First-principles data

Q: What does r²SCAN+rVV10 give for a surface Ru atom (bonded to O and 9 Ru, and to C of the adsorbate; 1.1 Å below the adsorbate-free surface's top heavy atom; one of 2 alike) beside reacted RuCpEt(CO)2 (split into C7H5O2Ru (on Ru) and C2H5 (on Ru)) on Ru(0001), with a quarter layer of O in hcp hollows (2×2) (coverage 0.99 per nm²) (remark: other products may be lower)?
A: The bond length Ru-O is 2.04 Å, the shortest bond length Ru-Ru is 2.54 Å, the longest bond length Ru-Ru is 2.88 Å and the bond length Ru-C (to the adsorbate) is 2.16 Å.

Task: estimate the HSEsol result for Zn on Ga's site in β-Ga2O3 [C2/m] (in its lowest form at each charge) (remark: not checked against measurements).
Answer: transition level above valence band (+1/0) 0.67 eV, pressure coefficient of the transition level's height above the valence band (+1/0) -16 meV/GPa and pressure coefficient of the transition level's depth below the conduction band (+1/0) 61 meV/GPa

Q: What does PBEsol ΔSCF on r²SCAN+rVV10 geometries give for an O atom (in C8H10O2Ru; bonded to C, and to 2 Mo of the surface) of reacted tricarbonyl(2,3-dimethylbutadiene)ruthenium (split into C8H10O2Ru (on Mo) and CO (on Mo)) on bare Mo(110) (coverage 0.89 per nm²) (remark: its lab check passed, but had no case like this; other products may be lower)?
A: The core-level O 1s binding energy (from the Fermi level, calibrated to one measured line) is 531.44 eV.

Task: estimate the RPBE//rev-vdW-DF2 result for CHCHC* → CHC* + CH* on Ni-terminated δ-Ni₂Si(100) (b < a < c) (remark: not checked against measurements).
Answer: reaction energy (each species adsorbed separately) 1.13 eV